Crystal, Space group, Theory, Remark, Formation energy per atom [eV/atom]
monoclinic YFeF6, C2/m, SCAN+rVV10, doubtful: it includes the strain energy of another functional's geometry, -3.5
trigonal Co3Ni3Cu4, P3m1, DFT (PBEsol), -, 0.0
tetragonal HfAg, P4/nmm, PET-OMat-S (machine-learned potential), -, -0.1
cubic MgYPdAg, F-43m, MACE-MPA-0 (machine-learned potential), -, -0.5
trigonal HfWC, P31m, BEEF-vdW, doubtful: it includes the strain energy of another functional's geometry, -0.4
PbCdI4, C2/m, DFT-LDA, doubtful: it includes the strain energy of another functional's geometry, -0.9
orthorhombic Sr3V2O5H2, Immm, r²SCAN+D3(BJ), not the ground state; doubtful: it includes the strain energy of another functional's geometry, -2.4
orthorhombic SrCa3Au6Ag2, F222, r2SCAN meta-GGA, -, -0.7
orthorhombic Ba2MgAsSb, Cmc21, DFT (PBEsol), -, -1.0
trigonal Nb5V3C3N5, P3m1, WC, -, -1.0
monoclinic Pb2CdHgSn4Se8, P2/m, PET-OMAD-S (machine-learned potential), -, -0.4
cubic Sr2SiGeS6, Fm-3m, r2SCAN meta-GGA, -, -1.0